DFT results

crystal	theory	d(I_ads–Rh_surf), shortest [Å]	internal C-H bond length of the adsorbate [Å]	internal C-I bond length of the adsorbate [Å]
CH3I* on the Si-terminated RhSi(011) surface (MnP structure type, axes b < a < c)	rev-vdW-DF2	2.83	1.09	2.19